Calculated properties

When Mn6FeZnN2 in P4/mmm is calculated with r2SCAN, the bulk modulus is 124 GPa.
We ran r2SCAN on CaCuP in P63/mmc and found that its bulk modulus is 80 GPa.
We ran r2SCAN on D022 vanadium trialuminide and found that its bulk modulus is 132 GPa.
When Fe4Ni15Si in P4/mmm is calculated with r2SCAN, the bulk modulus is 216 GPa.
When BaCo2Ge2 in I4/mmm is calculated with r2SCAN, the bulk modulus is 58 GPa.
We ran r2SCAN on MnCuGa in P63/mmc and found that its bulk modulus is 113 GPa.
We ran r²SCAN+rVV10 on barium sulfhydrate (Ba(SH)2) in P-3m1 and found that its bulk modulus is 15 GPa.
We ran r2SCAN on ZrTi4N in C2/c and found that its bulk modulus is 135 GPa.
When RuNbO4 in I41md is calculated with r2SCAN, the bulk modulus is 249 GPa.
When Ti4GaC2 in R-3m is calculated with r2SCAN, the bulk modulus is 146 GPa.
When SrB4O7 in Pmn21 is calculated with r2SCAN, the bulk modulus is 160 GPa.
When Cu17In2 in R-3m is calculated with r2SCAN, the bulk modulus is 133 GPa.
We ran r²SCAN+rVV10 on Ag2GeS3 in Cmc21 and found that its bulk modulus is 58 GPa.
When Sm3CoGa2 in Pnma is calculated with r2SCAN, the bulk modulus is 52 GPa.
We ran r²SCAN+rVV10 on Be(OH)2 in P212121 and found that its bulk modulus is 60 GPa.
When Ho3Fe2Ge4 in C2/m is calculated with r2SCAN, the bulk modulus is 94 GPa.